Simulation summary

Crystal & Symmetry & System & Theory & Remark & Result \\
\hline
ordered Hf$_{0.5}$Zr$_{0.5}$O$_{2}$ & Pc & hydrogen in an interstitial position adjacent to a scandium-for-hafnium substitution, polar orthorhombic phase, Hf and Zr in alternate (001) planes, charge -1, spin 1/2, about C1 symmetry, nucleus: Zr with 7 O at 2.06 to 2.30 Å, with the most spin & r²SCAN on HSE06 geometries & hardly checked against measurements for such a metal; this charge is never the stable one; the orbital term is left out, and may be large; the isotropic part lacks core polarization; in a test radical the isotropic part was over 25% off the all-electron value & ⁹¹Zr dipolar hyperfine term T (A∥ = a$_{iso}$ + 2T) -14.6 MHz \\
H-terminated InN(000$\bar{1}$) & - & reaction GaH(g) + H* → GaH2* (insertion in a surface bond) at a surface N atom, H coverage of 3/4 monolayer, surface supercell of 1.30 nm² & transition-state theory on r²SCAN+rVV10 & not checked against measurements & log10 of the rate constant in s⁻¹ from the adsorbed state at 400 °C 4.5; log10 of the rate constant in s⁻¹ from the adsorbed state at 550 °C 6.0; log10 of the rate constant in s⁻¹ from the adsorbed state at 700 °C 7.1 \\
one carbon atom introduced into the amorphous W$_{4}$N structure & - & in one cell, at the most stable site, with nearby atoms W 2.09, W 2.17, W 2.18, W 2.28, W 2.33, W 2.37, W 2.43 Å away, without zero-point energy & RPBE on rescaled r²SCAN geometries & not checked against measurements; a cell of the glass isn't fully settled; a learned potential made the glass & E$_{sol}$ per atom at the most stable site, diamond reference -0.64 eV \\
gas-phase dissociative electron attachment e⁻ + V(NtBu)Cl3 → V(NtBu)Cl2 + Cl⁻ & - & - & PBE0-D3(BJ)//ωB97X-D3(BJ) & not checked against measurements; the double hybrid and the other functionals disagree & thermochemical onset at 0 K -0.09 eV \\
bare W(110) & - & Br atom (in Br2Ti; bonded to Ti, and to W of the surface; one of 2 alike) of reacted TiBr4 (split into Br2Ti (on W) and 2 × Br (on W)), coverage 0.88 per nm² & r²SCAN ΔSCF on r²SCAN+rVV10 geometries & its lab check passed, but had no case like this; other products may be lower & E$_{B}$(Br 3d5/2) (E$_{F}$ = 0, calibrated to one experimental line) 69.31 eV \\
HfO2 & Pca21 & N on O's site next to N on O's site, charge +3, spin 1/2, on the O site with 3 Hf at a mean 2.10 Å and the O site with 4 Hf at a mean 2.18 Å, about C1 symmetry, nucleus: Hf with 5 O at 1.96 to 2.16 Å and 2 N at 2.24 to 2.40 Å, 2.4 Å from the atom with the most spin & HSE06 & the electron may be partly the host's own; the isotropic part lacks core polarization & isotropic component of the ¹⁷⁷Hf hyperfine tensor -18.6 MHz; dipolar ¹⁷⁷Hf hyperfine coupling constant T (A∥ = a$_{iso}$ + 2T) 7.05 MHz \\
Ta at the CSL interface of Rh(111) with two graphene layers & - & most open Rh site substituted, 1 solute/0.81 nm², supercell of 13:16 surface cells, relative rotation 13.9°, strain in graphene -1.6% and -1.6% & r²SCAN+rVV10 & not checked against measurements; an idealized interface, with no sites tried inside the graphene & E$_{seg}$ relative to a substitutional site in bulk Rh (negative if bound) 0.46 eV \\
inward diffusion of F at the Al-terminated Al3Ti(110) surface & - & the most weakly bound atom of an adsorbed layer of 5.7 F atoms/nm² (4 per cell), with the others left on the surface, from its most stable site up to 2.15 Å deep to that 2.15 to 5 Å deep & BEEF-vdW on rescaled rev-vdW-DF2 geometries & not checked against measurements; not the effective barrier, as the route passes a lower minimum that would trap the atom & saddle-point energy relative to the initial site, ZPE not included 0.81 eV \\
rock-salt MgO with 1 Zr and 2 Li on Mg sites in a 16-formula-unit supercell & - & lowest-energy ordering found, stress-free Cm structure, pseudocubic setting with a ≤ b ≤ c, clamped single-domain response at 0 K & r²SCAN+rVV10 with PBEsol's Born charges and ε∞ & this method missed its lab check; r2SCAN+rVV10 misses the rise in permittivity seen in real (Be,Mg)O films & ⟨ε$_{s}$⟩ 11.7; ε$_{a}$(0) 11.6; b-axis static k value 11.9; total (ionic + electronic) dielectric constant in the c direction 11.6 \\
gaseous AlBr3(py) & - & name: tribromo(pyridine)aluminium & binary-encounter-Bethe (BEB) theory on G0W0 levels//ωB97X-D3(BJ) & not checked against measurements & total electron ionization cross section at 70 eV 28.4 Å²; total electron ionization cross section at 100 eV 26.9 Å²; total electron ionization cross section at 200 eV 20.5 Å²; total electron ionization cross section at 500 eV 11.7 Å²; total electron ionization cross section at 1000 eV 6.99 Å² \\
post-reactive complex for Ta(CH$_{3}$O)$_{5}$ + Al(CH$_{3}$)$_{3}$ → Ta(CH$_{3}$O)$_{4}$(CH$_{3}$) + Al(CH$_{3}$O)(CH$_{3}$)$_{2}$ (ligand exchange, gas phase) & - & total electron spin 0 & PBE0-D3(BJ)//ωB97X-D3(BJ) & not checked against measurements & enthalpy at 298 K with respect to the infinitely separated reactants -178.7 kJ/mol \\
P21/c ZrO$_{2}$ with 6.25% of the cations replaced by Sn & - & epitaxial constraint: polar phase (001), biaxial strain -2%, orientation of lowest energy for this phase, 1 SQS, Zr$_{30}$Sn$_{2}$O$_{64}$ & PBEsol & not checked against measurements & computed bandgap (counting any defect levels) 3.5 eV \\
grain-boundary diffusion of Al along the (11$\bar{2}$3)[1$\bar{1}$00] symmetric tilt boundary of hcp Ru & - & - & RPBE & the same calculation in r2SCAN missed its lab check & relative energy of substitutional Al, referenced to the most stable Al state there 0.00 eV; energy of substitutional Al paired with an Ru-site vacancy, relative to the lowest-energy Al state there 1.46 eV; relative energy of the Al interstitial or interstitialcy, referenced to the most stable Al state there 1.58 eV \\
zinc-blende GaAs & F-43m & Be on Ga's site next to a vacancy of As, charge +1, spin 1/2, about Cs symmetry & HSE06 & this charge is never the stable one & total net spin on arsenic atoms 0.25 electrons; total net spin on beryllium atoms 0.03 electrons; total net spin on gallium atoms 0.72 electrons \\
the aqueous cleavage of the Si-Ge bond of SiH(GeH3)2-GeH3 (a cluster model of SiGe) by OH⁻ with N(CH3)4⁺ & - & 3 further explicit waters, etchant at 1 mol/L, its parts already together, associative path & LC-ωPBE-D3(BJ)/SMD//B3LYP-D4 & this method missed its lab check; the change with temperature is unreliable; ωB97M-V's barriers for Ge and SiGe are far above those from measured etch rates & log₁₀(k$_{TST}$/s⁻¹) per bond (80 °C, [preassociated etchant] = 1 M) 3.3 \\
amorphous InGaZnO$_{4}$ with an amorphous SiO$_{2}$ overlayer (model #2) & - & O atom (bonded to 1 Si at 1.61 Å, 1 Zn at 1.97 Å and 1 In at 2.37 Å; 5.7 Å from the defect's centre; 0.1 Å into the amorphous SiO2 from the interface) at an O vacancy with added H (charge +1; 1.0 Å into the amorphous InGaZnO4 from the interface) in a stack & PBEsol ΔSCF on HSE06 geometries & atoms' shifts narrowly missed their lab check; one small model of the interface; includes a wider rearrangement of the stack; includes this model's interface dipole & O 1s core-electron binding energy shift (ΔCEBE), zeroed at the interior average of the amorphous InGaZnO$_{4}$ film without the defect 0.42 eV; initial-state (IS) core-level shift ΔE$_{IS}$ of O 1s, with the mean binding energy inside the defect-free amorphous InGaZnO$_{4}$ taken as zero -0.33 eV; final-state relaxation component of the oxygen 1s photoemission shift from the average line inside the amorphous InGaZnO$_{4}$ before the defect is introduced 0.75 eV \\
gaseous MgH(NH2) & - & name: amidohydridomagnesium & binary-encounter-Bethe (BEB) theory on G0W0 levels//ωB97X-D3(BJ) & not checked against measurements & total electron ionization cross section at 70 eV 6.51 Å²; total electron ionization cross section at 100 eV 6.08 Å²; total electron ionization cross section at 200 eV 4.57 Å²; total electron ionization cross section at 500 eV 2.58 Å²; total electron ionization cross section at 1000 eV 1.54 Å² \\
cyclo[C(CH$_{2}$CH$_{3}$)(O)CHCHCHCH]_ads → cyclo[C(CH$_{2}$CH$_{3}$)(O)CHCCHCH]_ads + H_ads at the iridium (100) surface & - & - & RPBE//rev-vdW-DF2 & - & E$_{TS}$ − E$_{IS}$, with the adsorbed reactant as initial state 0.97 eV \\
initially bare NiSi(010), in the setting Pnma, whose b is the shortest axis, after adsorbing 14.2 S per nm² & - & 1.13 nm² cell & RPBE//r²SCAN+rVV10 & a rebuilt layer, which a real surface needn't reach; the starting surface has a lower form & work function 4.36 eV; work function shift with respect to the unmodified surface -0.19 eV \\
beta-ZrF$_{4}$ ($\bar{1}$11) & - & reaction ZrI2* + F* + SiI4(g) → ZrI3* + SiFI3(g) at a top Zr atom (originally bonded to 6 F), 1.80 nm² surface cell & ωB97M-V//r²SCAN+rVV10 & not checked against measurements & energy change on ligand uptake 0.02 eV \\
a-In–Ga–Zn–O with cation ratio In:Ga:Zn = 5:1:3 & - & Zn atom (neighbours O at 2.00, 2.01, 2.03, 2.04 and 2.48 Å; nearest metal Zn at 2.80 Å), defect-free quenched configuration #6 & r²SCAN ΔSCF & not checked against measurements; a learned potential made the glass & Zn 2p core-level shift (CLS) from the mean Zn binding energy in the pristine film 0.06 eV \\
In$_{0.5}$Ga$_{0.5}$As(110) (clean surface) & - & C atom (bonded to 3 H and C; one of 2 alike) of intact adsorbed acetylacetone (enol), adsorbed at an areal density of 0.69/nm² & r²SCAN ΔSCF on r²SCAN+rVV10 geometries & its lab check passed, but had no case like this; the alloy is an ordered stand-in; less sure, as electrons probably drifted into a level that the hole pulls down & C 1s binding energy (referenced to the vacuum level of the adsorbate-free surface, calibrated to one measured line) 290.36 eV \\
monoclinic zirconium oxide & P2$_{1}$/c & hydrogen in an interstitial position adjacent to a scandium-for-zirconium substitution, charge +1, spin 1/2, about C1 symmetry, nucleus: O with 3 Zr at 2.02 to 2.24 Å, 2.77 Å from the atom with the most spin & r²SCAN on HSE06 geometries & a lower, rearranged state exists; in a test radical the isotropic part was over 25% off the all-electron value & Fermi contact hyperfine coupling a$_{iso}$ of ¹⁷O -11.4 MHz; uniaxial hyperfine constant b of the oxygen-17 nucleus (A∥ = a + 2b) -10.7 MHz \\
oxygen interstitial (O_i) in a-In-Ga-Zn-O with In:Ga:Zn = 2:1:1 & - & - & DD-PBE0 & a learned potential made the glass; not checked against measurements, and a related check on crystals missed & std. dev. of the charge-state transition level ε(0/-2) over sites 0.19 eV; standard deviation across defect sites of the 0/-2 thermodynamic transition level measured from the valence band edge 0.17 eV \\